Formula  Symmetry  Method  Volume [Å³ per atom]
CsCrSb2S7  C2  DFT-PBEsol  29.4